SrSnZr2O6 in No. 146, at 4 GPa | LAK | electron effective mass 0.85 electron masses
tin disulfide, 2D sheet | r2SCAN | electron affinity 5.15 eV
ordered Hf0.5Zr0.5W2 in No. 216 | HSE06 | theoretical band gap 0.00 eV
Ti4InN2S in No. 187, +2.4% biaxial strain in the (11-20) plane, other dimensions held | PBEsol+DMFT | theoretical band gap 0.00 eV